Crystal  Space group  Case  Theory  Remark  Result
ZrMg2Ga  I4/mmm  -  OFR2  -  average DOS within approximately ±0.2 eV of the Fermi level 0.954 states/eV per atom; average v_F 3.208 10⁵ m/s
Pt4CuZn3  I4/mmm  -  rMS-RPBEl  -  average DOS within approximately ±0.2 eV of the Fermi level 0.276 states/eV per atom
TaZn  P4/nmm  -  WC  -  average DOS within approximately ±0.2 eV of the Fermi level 0.879 states/eV per atom; average v_F 4.117 10⁵ m/s
Ca2CoPtN  P4/mmm  -  WC  -  average DOS within approximately ±0.2 eV of the Fermi level 0.452 states/eV per atom
MgSn2As2  R-3m  -  OFR2  -  average DOS within approximately ±0.2 eV of the Fermi level 0.252 states/eV per atom
ZrWS3Se  Pm  +1.5% uniaxial strain along [001]  HSE06  -  average DOS within approximately ±0.2 eV of the Fermi level 0.275 states/eV per atom
SrCd5Bi4  P-3m1  -  SCAN  -  average DOS within approximately ±0.2 eV of the Fermi level 0.249 states/eV per atom
KTiTe2  R3m  -  TPSS  -  average DOS within approximately ±0.2 eV of the Fermi level 0.613 states/eV per atom; average v_F 1.056 10⁵ m/s; DOS spin polarization near E_F 98.70 %; maximum atom-resolved spin moment 0.880 Bohr magnetons
WRu8  I4/mmm  -  r²SCAN  -  average DOS within approximately ±0.2 eV of the Fermi level 1.043 states/eV per atom; arithmetic mean of the Voigt and Reuss shear moduli 174.5 GPa; E_VRH 445.3 GPa; C11 604.4 GPa; C12 132.7 GPa; C13 255.6 GPa
MgCrBr6  R-3  -  r²SCAN  -  average DOS within approximately ±0.2 eV of the Fermi level 0.545 states/eV per atom; DOS spin polarization near E_F 84.56 %; maximum atom-resolved spin moment 2.637 Bohr magnetons
YHgPb  P63mc  -  HISS  -  average DOS within approximately ±0.2 eV of the Fermi level 0.392 states/eV per atom
ZrTiVN3  P3m1  -3% biaxial strain in the (11-20) plane  r²SCAN  -  average DOS within approximately ±0.2 eV of the Fermi level 0.514 states/eV per atom; elastic strain energy 32.88 meV atom⁻¹; direction-averaged in-plane stress σ_ip (positive for tension) -17.51 GPa
Ti2TaV3C4  P-3m1  -  optB88-vdW+SOC  -  average DOS within approximately ±0.2 eV of the Fermi level 0.538 states/eV per atom; maximum atom-resolved spin moment 0.637 Bohr magnetons; maximum absolute local orbital moment 0.002 Bohr magnetons
Fe5Pb  P-3m1  on the lattice of Fe5Ge  AM05  -  average DOS within approximately ±0.2 eV of the Fermi level 0.781 states/eV per atom; DOS spin polarization near E_F -18.92 %; maximum atom-resolved spin moment 2.402 Bohr magnetons
Y2Ni4AlSi3  P-4m2  +1.6% biaxial strain in the (001) plane  BEEF-vdW  doubtful  average DOS within approximately ±0.2 eV of the Fermi level 0.535 states/eV per atom
hcp Cu  -  -  GGA-PBEsol  -  average DOS within approximately ±0.2 eV of the Fermi level 0.324 states/eV per atom; average v_F 9.607 10⁵ m/s